Simulation summary

Q: What does r2SCAN give for the neutral copper interstitial (Cuᵢ) in Na₂O (Fm3̄m) (48-atom cell)?
A: The maximum host-atom displacement Δr_max is 1.160 Å.

Q: What does PBEsol give for a neutral H interstitial in anatase TiO2 (I41/amd) (30-atom cell)?
A: The maximum host-atom displacement Δr_max is 0.311 Å.

Task: estimate the r2SCAN result for a neutral native oxygen interstitial (Oᵢ) in ordered Sn₀.₅Si₀.₅O₂ (Cmmm) (24-atom cell).
Answer: maximum host-atom displacement Δr_max 0.705 Å

Task: estimate the r2SCAN result for a neutral native nitrogen interstitial (Nᵢ) in Zr₄CN₃ (C2/m) (32-atom cell).
Answer: maximum host-atom displacement Δr_max 0.580 Å

Q: What does PBEsol give for a neutral native sulfur interstitial (Sᵢ) in ordered ZnTe₀.₇₅S₀.₂₅ (P4̄3m) (32-atom cell)?
A: The maximum host-atom displacement Δr_max is 1.041 Å.

Q: What does r2SCAN+D3(BJ) give for the neutral hydrogen interstitial (Hᵢ) in ordered WSe₀.₅Te₁.₅ (Pm) (24-atom cell)?
A: The maximum host-atom displacement Δr_max is 0.076 Å.

Task: estimate the PBEsol result for a neutral As-on-N antisite (next to 1 Al) in InAl3N3As (P3m1) (under +3% of biaxial strain in the (0001) plane (on the ordered crystal's own axes), 32-atom cell).
Answer: maximum host-atom displacement Δr_max 0.794 Å

Q: What does PBEsol give for the neutral carbon interstitial (Cᵢ) in beta-Co (27-atom cell)?
A: The maximum host-atom displacement Δr_max is 0.098 Å.

Task: estimate the PBEsol result for a neutral native magnesium interstitial (Mgᵢ) in MgSi₂ (R3̄m) (48-atom cell).
Answer: maximum host-atom displacement Δr_max 0.507 Å

Q: What does r2SCAN give for a neutral F interstitial in SrAgAs (P63/mmc) (24-atom cell)?
A: The maximum host-atom displacement Δr_max is 0.744 Å.

Task: estimate the r2SCAN result for a neutral H interstitial in willemite-II Si3N4 (I-43d) (28-atom cell).
Answer: maximum host-atom displacement Δr_max 0.087 Å

Q: What does PBE give for a neutral native oxygen interstitial (Oᵢ) in YLa₃O₆ (P3m1) (30-atom cell)?
A: The maximum host-atom displacement Δr_max is 0.703 Å.